Simulation summary

| formula | space group | case | method | remark | result |
|---|---|---|---|---|---|
| α-quartz silicon(IV) oxide | P3_121 | (0001) biaxial strain, ε = +1% | BKS (force field) | - | softest optical mode frequency at q = 0 (negative if unstable) 163.9 cm⁻¹ |
| CuPt-ordered Al0.5Ga0.5As | - | - | GGA-PBE | - | theoretical Eg (direct) 0.831 eV |
| La2TiVO6 | Fm-3m | - | GGA-PBEsol | - | average DOS within approximately ±0.2 eV of the Fermi level 0.423 states/eV per atom; near-EF spin polarization 25.46 % |
| zinc tungsten oxide (ZnWO4) | P2/c | - | mBJ | - | theoretical energy band gap 3.74 eV |
| Ba2O6SnTi | Fm-3m | (110) biaxial strain, ε = +2.25% | GGA-PBE | - | ε(0) 57.1 |
| BrCs2I5Sn | I4mm | - | PBE+D3 | - | heat of formation -1.46 eV per atom |
| TiNbAlC | P-3m1 | +2.4% uniaxial strain along [0001] | r²SCAN | - | average volume per atom 14.4 Å^3/atom |
| As2Cl2ScV | Pm | - | GGA-PBE | doubtful | direction-averaged hole mass mh (harmonic mean) 1.476 mₑ |
| B2NSb | P-6m2 | - | rev-vdW-DF2 | - | heat of formation 1.59 eV per atom |
| B2 MgPd | - | +3% [001] uniaxial strain, lateral dimensions fixed | r²SCAN | doubtful | average Fermi velocity 6.510 10⁵ m/s; strain energy 3.002 meV atom⁻¹ |
| Cd2HfO6Sn | P4/m | - | GGA-PBEsol | - | crystallographic density Dx 8.220 g/cm^3; mean nearest-neighbor separation 2.108 Å; unit-cell edge length a 5.574 Å; cell length c 4.018 Å; ⟨d⟩ from the Cd site to its 8 NNs 2.598 Å |
| PdPtSi2 | Pmc2_1 | [010], [100] shear strain component = +4.5% | SCAN | - | theoretical energy band gap 0.00 eV |